Relaxed structures from a DFT study of these cases:
- a Si vacancy with added H near the interface of HfO2/SiO2 on Si0.75Ge0.25(001) strained to Si
- a Si vacancy near the interface of HfO2/SiO2 on Si0.75Ge0.25(001) strained to Si

They can include metastable forms and reference structures, such as a clean host or a free molecule. Learned potentials proposed many of the starting structures, and made any amorphous part.

A periodic cell (Ge22H4Hf33O130Si99, charge -1, net moment 1 μB), relaxed in HSE06:
288
Lattice="10.8885 0 0 0 10.8885 0 1.0626 -0.3853 38.1647" pbc="T T T"
O 2.849 2.744 0.078
O 8.322 8.117 0.129
Si 4.051 3.839 0.242
Si 9.481 9.253 0.22
Si 1.604 1.728 0.343
Si 2.005 7.053 0.305
Si 4.073 9.378 0.29
Si 7.211 6.971 0.417
Si 7.497 1.783 0.512
Si 9.131 3.545 0.506
Si 0.249 8.124 1.514
Ge 2.835 0.041 1.559
Si 5.675 2.755 1.631
Si 3.071 5.492 1.643
Ge 5.591 8.171 1.64
Si 8.514 0.032 1.65
Ge 8.304 5.372 1.747
Ge 0.067 2.737 1.771
Si 4.295 1.359 2.961
Ge 1.556 4.199 3.002
Si 9.814 6.772 2.97
Si 1.524 9.507 2.983
Ge 7.021 9.598 2.989
Si 4.338 6.791 3.115
Si 9.768 1.276 3.186
Si 6.916 4.075 3.15
Si 5.614 0.026 4.393
Ge 2.922 2.722 4.367
Si 8.351 2.7 4.438
Si 0.205 5.495 4.445
Ge 8.406 8.135 4.357
Si 2.913 8.182 4.377
Si 5.649 5.463 4.52
Si 0.266 10.828 4.478
Si 1.583 1.355 5.822
Si 6.979 1.356 5.762
Si 4.247 4.104 5.78
Si 9.744 4.088 5.792
Si 1.569 6.84 5.769
Si 7.042 6.811 5.837
Si 4.279 9.527 5.781
Si 9.755 9.495 5.771
Ge 8.379 -0.02 7.122
Ge 5.608 2.732 7.129
Si 2.968 0.029 7.178
Si 0.201 2.716 7.18
Ge 2.902 5.469 7.182
Si 8.413 5.458 7.184
Ge 11.076 8.134 7.19
Si 5.655 8.176 7.174
Si 9.684 1.393 8.538
Ge 7.044 4.065 8.548
Si 6.995 9.549 8.544
Si 4.333 1.345 8.572
Si 1.546 4.085 8.574
Si 4.323 6.799 8.569
Si 9.722 6.792 8.621
Ge 1.564 9.563 8.571
Si 10.996 0.021 9.909
Si 5.904 0.217 9.921
Si 2.986 2.753 9.897
Si 5.661 5.419 9.94
Si 8.337 8.204 9.94
Ge 8.04 2.379 10.023
Si 11.043 5.382 9.973
Ge 3.014 8.209 9.984
Si 1.56 1.379 11.127
Si 9.558 3.96 11.183
Si 4.508 9.674 11.219
Si 1.558 6.79 11.297
Si 6.984 6.817 11.282
Si 4.474 3.937 11.36
Si 9.53 9.694 11.361
Ge 3.003 0.096 12.483
Ge 11.015 2.644 12.497
Ge 8.338 5.419 12.648
Si 11.025 8.229 12.645
Si 3.041 5.452 12.66
Ge 5.694 8.221 12.723
Si 8.045 0.252 12.84
Si 5.958 2.426 12.803
Ge 1.552 4.056 13.824
Si 1.651 9.573 13.821
Si 9.734 6.83 14.031
Si 4.334 1.286 14.089
Si 9.745 1.323 14.053
Si 4.247 6.884 14.13
Si 7.023 4.051 14.157
Ge 7.015 9.549 14.364
Si 0.555 0.161 15.242
Si 2.644 2.49 15.18
Si 10.953 5.232 15.201
Si 8.78 3.002 15.335
Si 3.224 8.706 15.315
Si 5.853 5.734 15.404
Si 4.998 10.342 15.428
Si 8.25 7.818 15.596
O 1.578 1.358 15.688
O 9.878 4.131 15.835
O 7.065 6.732 15.858
H 0.839 5.859 16.295
O 3.042 3.293 16.541
O 8.231 2.216 16.672
O 11.201 10.241 16.662
O 5.141 5.383 16.839
O 2.44 8.59 16.794
H 5.196 -0.147 16.853
O 8.89 8.048 17.108
Si 1.271 9.353 17.634
Si 2.598 3.374 18.083
O 6.498 3.543 18.064
Si 7.889 2.723 18.156
O 1.086 3.984 18.239
Si 5.327 4.639 18.243
O 10.064 5.921 18.173
Si 9.787 7.504 18.343
O 11.2 8.281 18.378
O 2.673 1.902 18.724
O 9.239 3.484 18.679
O 3.842 4.197 18.754
Si 10.523 4.497 18.8
O 1.975 10.256 18.789
O 7.487 1.503 19.119
O 5.936 5.566 19.434
Si 2.062 0.741 19.637
O 9.012 7.74 19.787
O 0.557 1.238 20.024
O 6.666 10.073 20.126
Si 7.535 0.543 20.397
O 10.738 4.73 20.38
O 9.122 0.236 20.618
Si 6.372 5.179 20.942
O 2.918 0.567 20.997
Si 10.395 1.013 21.198
O 7.813 4.532 21.243
Si 9.19 7.973 21.378
Hf 5.995 8.783 21.432
O 5.269 4.156 21.584
O 6.362 6.647 21.655
O 7.063 1.204 21.786
O 3.239 5.756 21.823
O 10.341 8.934 21.792
O 10.037 2.398 22.043
Hf 9.71 4.451 21.963
O 4.153 8.222 22.046
O 9.313 6.561 22.229
O 7.838 8.539 22.192
O 2.844 3.143 22.315
Si 3.878 4.364 22.34
O 1.556 7.705 22.303
O 11.06 0.271 22.48
Si 3.013 7.184 22.526
O 5.42 10.24 22.724
Hf 3.124 1.029 22.899
O 11.267 4.79 23.304
Hf 0.699 9.231 23.285
O 2.598 9.957 23.433
Hf 7.566 6.615 23.472
Hf 6.574 0.835 23.668
O 4.878 1.914 23.718
O 1.587 1.813 23.871
O 3.834 4.59 23.997
O 6.461 4.991 23.981
Hf 10.436 1.537 24.091
O 8.846 4.853 24.102
O 8.404 1.971 24.154
O 3.341 7.2 24.199
O 5.873 7.588 24.208
Hf 1.838 3.821 24.326
Hf 4.444 9.182 24.275
O 11.456 7.821 24.814
Hf 10.416 6.025 24.875
O 8.716 7.425 24.933
O 10.639 10.607 24.884
O 6.219 10.14 25.043
Hf 5.035 5.901 25.145
O 3.712 0.312 25.233
Hf 7.494 3.594 25.167
O 11.002 3.046 25.411
O 1.367 5.474 25.605
O 6.567 1.664 25.672
Hf 4.528 2.169 25.852
O 2.709 2.996 26.043
O 5.578 3.991 26.088
Hf 2.15 7.303 26.163
O 3.704 8.758 26.178
O 6.692 6.254 26.485
O 3.746 6.009 26.661
O 8.609 9.754 26.672
O 9.783 5.986 26.755
Hf 6.826 -0.257 26.902
Hf 8.298 7.564 26.932
Hf 10.528 10.416 26.94
O 1.459 0.758 27.012
O 1.279 9.107 27.027
O 7.981 3.739 27.063
Hf 3.021 10.453 27.067
O 9.93 1.442 27.201
Hf 0.936 2.695 27.312
O 4.692 0.889 27.503
O 6.501 8.815 27.714
Hf 6.508 4.903 28.051
O 1.939 6.887 28.219
O 9.971 7.918 28.173
O 7.259 1.127 28.33
O 10.385 3.901 28.35
Hf 8.872 2.485 28.534
O 2.24 3.77 28.471
O 4.906 3.672 28.63
Hf 3.376 5.454 28.648
O 8.023 6.158 28.697
Hf 9.956 5.844 28.898
O 5.214 6.387 28.997
O 2.772 9.701 29.032
O 10.621 10.313 29.02
Hf 0.828 8.494 29.131
Hf 5.594 1.868 29.356
O 0.92 1.853 29.512
Hf 5.766 8.323 29.545
O 7.298 3.45 29.563
O 5.406 10.475 29.805
O 3.728 1.495 30.047
O 11.064 6.918 30.261
O 9.267 1.853 30.419
Hf 2.355 2.956 30.356
O 2.891 5.089 30.528
O 7.377 8.2 30.527
Hf 10.892 0.468 30.736
Hf 3.611 10.354 30.681
O 9.544 4.629 30.905
O 4.415 8.47 31.049
O 0.894 9.339 31.038
O 5.853 2.48 31.397
Hf 7.929 3.223 31.556
O 1.945 0.826 31.751
O 1.063 3.666 31.817
Si 10.583 4.474 32.123
Si 7.716 8.389 32.093
O 3.511 3.37 32.213
O 7.074 4.905 32.237
O 9.174 7.824 32.343
Hf 11.163 7.847 32.305
O 9.88 0.081 32.428
O 2.4 7.195 32.412
O 7.472 9.932 32.474
Hf 2.518 5.168 32.617
Si 4.83 2.58 32.669
O 7.814 1.684 32.778
O 11.243 5.791 32.765
O 6.511 7.571 32.907
O 3.211 9.821 32.851
O 4.25 1.097 33.017
Si 8.413 0.228 33.083
Si 2.742 0.455 33.144
O 4.736 5.936 33.094
Hf 4.057 7.934 33.122
O 9.772 3.564 33.227
Si 6.383 5.922 33.249
O 5.429 3.288 34.006
O 11.18 8.697 34.09
O 1.919 0.764 34.456
O 2.449 5.186 34.571
O 8.266 0.045 34.701
O 7.19 5.825 34.658
Si 9.985 3.407 34.893
O 3.421 7.59 34.968
O 11.512 2.859 35.222
O 8.795 2.472 35.409
O 9.628 4.884 35.422
O 9.264 7.437 35.394
O 3.487 2.506 35.474
Si 5.112 2.764 35.539
Si 10.756 8.115 35.53
O 6.197 1.537 35.648
Si 1.957 1.929 35.597
Si 8.488 6.037 35.628
Si 2.446 6.43 35.602
Si 7.807 1.213 35.721
O 11.827 6.955 35.86
O 5.447 3.748 36.79
O 10.817 9.178 36.779
O 1.872 1.231 37.047
O 2.846 5.86 37.066
O 7.871 5.967 37.119
O 8.117 0.758 37.222
H 5.782 9.563 37.242
H 10.668 3.582 37.339
O 4.019 7.9 37.974

A periodic cell (Ge22H4Hf33O130Si99, charge -3, net moment 1 μB), relaxed in HSE06:
288
Lattice="10.8885 0 0 0 10.8885 0 1.0626 -0.3853 38.1647" pbc="T T T"
O 2.846 2.747 0.095
O 8.311 8.122 0.144
Si 9.475 9.255 0.232
Si 4.049 3.843 0.258
Si 2 7.054 0.314
Si 4.067 9.38 0.314
Si 1.603 1.73 0.363
Si 7.203 6.974 0.434
Si 7.492 1.783 0.521
Si 9.127 3.548 0.524
Si 0.243 8.125 1.524
Ge 2.829 0.042 1.582
Si 5.672 2.753 1.643
Si 8.506 0.034 1.663
Si 3.065 5.494 1.655
Ge 5.584 8.171 1.662
Ge 0.064 2.74 1.789
Ge 8.298 5.377 1.764
Si 4.293 1.361 2.979
Ge 1.555 4.201 3.021
Si 9.807 6.78 2.988
Si 1.511 9.507 3
Ge 7.013 9.604 3.005
Si 4.33 6.786 3.135
Si 9.758 1.278 3.199
Si 6.912 4.072 3.163
Si 5.608 0.03 4.414
Ge 2.92 2.722 4.389
Ge 8.398 8.145 4.377
Si 2.905 8.183 4.389
Si 8.343 2.699 4.457
Si 0.198 5.497 4.458
Si 5.645 5.452 4.537
Si 0.25 10.831 4.495
Si 1.571 1.355 5.836
Si 6.972 1.359 5.789
Si 4.257 4.086 5.81
Si 9.738 4.091 5.806
Si 1.561 6.844 5.781
Si 7.033 6.809 5.845
Si 4.267 9.526 5.794
Si 9.729 9.517 5.8
Si 2.961 0.037 7.19
Ge 8.351 -0.008 7.179
Ge 5.607 2.713 7.184
Si 11.075 2.713 7.198
Ge 2.902 5.465 7.183
Si 8.403 5.461 7.195
Ge 11.062 8.146 7.192
Si 5.65 8.176 7.181
Si 4.347 1.285 8.616
Si 9.652 1.436 8.586
Si 1.551 4.084 8.574
Ge 7.069 4.057 8.581
Si 4.311 6.798 8.571
Si 9.715 6.805 8.623
Ge 1.549 9.569 8.575
Si 6.93 9.563 8.58
Si 10.983 0.038 9.91
Si 2.993 2.739 9.886
Si 5.662 5.423 9.937
Si 8.315 8.216 9.931
Si 5.905 0.205 10.039
Si 11.075 5.421 9.961
Ge 2.98 8.191 9.984
Ge 8.062 2.44 10.149
Si 1.554 1.388 11.127
Si 9.607 4.035 11.148
Si 4.471 9.636 11.174
Si 4.491 3.917 11.344
Si 1.553 6.795 11.295
Si 6.981 6.823 11.285
Si 9.5 9.716 11.348
Ge 3.008 0.089 12.456
Ge 11.01 2.675 12.477
Si 3.05 5.442 12.64
Ge 8.361 5.44 12.64
Si 11.006 8.243 12.627
Si 6.036 2.376 12.749
Ge 5.672 8.223 12.708
Si 7.988 0.304 12.801
Ge 1.556 4.06 13.812
Si 1.644 9.581 13.789
Si 4.356 1.287 14.05
Si 9.727 1.34 14.02
Si 9.734 6.852 14.038
Si 7.036 4.046 14.123
Si 4.247 6.87 14.118
Ge 7.003 9.564 14.341
Si 2.656 2.489 15.146
Si 0.549 0.173 15.198
Si 10.959 5.242 15.191
Si 8.785 3.015 15.32
Si 3.213 8.698 15.278
Si 5.864 5.722 15.38
Si 4.981 10.34 15.404
Si 8.238 7.834 15.592
O 1.588 1.355 15.657
O 9.886 4.14 15.831
O 7.061 6.735 15.841
H 0.843 5.864 16.291
O 3.04 3.304 16.51
O 11.181 10.244 16.617
O 8.226 2.229 16.655
H 5.165 -0.151 16.833
O 5.174 5.346 16.822
O 2.414 8.575 16.752
O 8.856 8.055 17.121
Si 1.251 9.351 17.581
Si 2.591 3.388 18.048
O 6.483 3.496 18.1
Si 7.895 2.705 18.151
O 1.082 4.003 18.219
Si 5.333 4.621 18.236
O 10.051 5.931 18.176
Si 9.772 7.515 18.343
O 11.186 8.291 18.347
O 2.653 1.909 18.669
O 9.238 3.485 18.66
O 3.835 4.199 18.732
O 1.963 10.261 18.724
Si 10.516 4.503 18.79
O 7.542 1.462 19.103
O 5.94 5.556 19.421
Si 2.05 0.74 19.572
O 9.034 7.76 19.802
O 11.438 1.23 19.985
O 6.68 10.051 20.115
Si 7.557 0.511 20.392
O 10.729 4.717 20.371
O 9.143 0.196 20.632
O 2.931 0.556 20.91
Si 6.374 5.164 20.932
Si 10.416 0.994 21.187
O 7.807 4.491 21.211
Si 9.188 7.967 21.401
Hf 5.983 8.768 21.429
O 5.26 4.147 21.563
O 6.381 6.622 21.653
O 7.078 1.183 21.773
O 3.204 5.733 21.81
O 4.13 8.178 21.831
O 10.322 8.927 21.864
O 10.047 2.375 22.026
Hf 9.693 4.43 21.954
O 9.305 6.535 22.216
O 7.834 8.519 22.202
O 2.831 3.133 22.255
Si 3.864 4.352 22.313
O 1.566 7.721 22.293
O 11.133 0.271 22.451
Si 3.031 7.193 22.471
O 5.41 10.207 22.72
Hf 3.117 1.027 22.803
O 11.25 4.767 23.281
Hf 0.736 9.234 23.301
O 2.657 9.973 23.432
Hf 7.564 6.616 23.483
Hf 6.58 0.813 23.661
O 4.835 1.85 23.658
O 1.625 1.8 23.865
O 3.836 4.556 23.974
O 6.448 4.983 23.972
Hf 10.457 1.531 24.084
O 8.422 1.963 24.149
O 8.838 4.844 24.092
O 3.384 7.214 24.133
O 5.875 7.594 24.192
Hf 1.832 3.818 24.304
Hf 4.466 9.216 24.35
O 11.468 7.832 24.821
Hf 10.415 6.025 24.851
O 8.742 7.424 24.913
O 10.69 10.613 24.881
O 6.314 10.115 25.008
Hf 5.024 5.902 25.131
Hf 7.481 3.583 25.16
O 3.832 0.231 25.332
O 11.012 3.021 25.396
O 1.377 5.471 25.549
O 6.524 1.689 25.608
Hf 4.496 2.197 25.814
O 2.685 3.025 26.027
O 5.563 3.996 26.093
Hf 2.13 7.287 26.188
O 3.676 8.678 26.177
O 6.709 6.253 26.451
O 3.733 5.986 26.652
O 9.841 5.975 26.737
O 8.638 9.753 26.68
Hf 8.342 7.606 26.928
Hf 10.541 10.401 26.943
Hf 6.707 10.6 26.926
O 1.546 0.746 27.073
O 7.981 3.733 27.05
O 1.311 9.102 27.07
Hf 3.135 10.406 27.142
O 9.982 1.434 27.21
Hf 0.969 2.659 27.309
O 4.644 1.155 27.553
O 6.71 8.699 27.76
Hf 6.534 4.951 28.036
O 1.914 6.85 28.227
O 10.014 7.907 28.168
O 7.249 1.144 28.302
O 10.396 3.881 28.352
Hf 8.87 2.466 28.51
O 2.26 3.75 28.483
O 4.917 3.797 28.692
Hf 3.408 5.441 28.655
O 8.071 6.136 28.692
Hf 10.002 5.833 28.868
O 5.214 6.448 28.975
O 10.629 10.307 29.03
O 2.778 9.681 29.118
Hf 0.843 8.496 29.151
Hf 5.59 1.93 29.312
Hf 5.777 8.368 29.505
O 0.923 1.852 29.551
O 7.304 3.452 29.55
O 5.425 10.512 29.77
O 3.754 1.525 30.099
O 11.063 6.915 30.282
O 9.251 1.84 30.408
Hf 2.356 2.959 30.37
O 2.88 5.102 30.537
O 7.354 8.19 30.549
Hf 10.886 0.464 30.74
Hf 3.659 10.386 30.715
O 9.55 4.61 30.928
O 4.468 8.516 31.093
O 11.739 9.34 31.067
O 5.857 2.518 31.406
Hf 7.924 3.228 31.535
O 1.949 0.821 31.773
O 1.071 3.67 31.843
Si 10.585 4.468 32.145
Si 7.7 8.398 32.103
O 3.51 3.386 32.237
O 7.091 4.92 32.248
Hf 11.144 7.843 32.308
O 9.879 0.102 32.45
O 2.404 7.207 32.414
O 9.158 7.836 32.367
O 7.465 9.947 32.477
Hf 2.514 5.18 32.616
Si 4.835 2.599 32.673
O 7.812 1.703 32.787
O 11.24 5.791 32.785
O 6.512 7.584 32.947
O 3.224 9.832 32.887
O 4.255 1.112 33.028
Si 8.407 0.245 33.085
O 4.743 5.939 33.101
Hf 4.067 7.941 33.116
Si 2.746 0.464 33.16
O 9.79 3.562 33.261
Si 6.39 5.928 33.259
O 5.429 3.298 34.022
O 11.177 8.696 34.103
O 1.926 0.775 34.476
O 2.452 5.195 34.578
O 8.254 0.055 34.706
O 7.192 5.82 34.674
Si 9.991 3.411 34.916
O 3.43 7.598 34.978
O 11.517 2.865 35.257
O 8.8 2.475 35.434
O 9.266 7.434 35.415
O 3.49 2.515 35.498
O 9.63 4.884 35.455
Si 10.758 8.115 35.54
Si 1.962 1.935 35.618
Si 5.113 2.775 35.551
Si 8.486 6.036 35.645
Si 2.455 6.44 35.606
Si 7.806 1.219 35.731
O 6.197 1.547 35.667
O 11.834 6.962 35.879
O 5.445 3.755 36.807
O 10.812 9.178 36.792
O 1.876 1.229 37.065
O 2.853 5.865 37.072
O 7.862 5.973 37.135
O 8.117 0.754 37.23
H 5.778 9.568 37.268
H 10.668 3.585 37.359
O 4.013 7.905 37.989
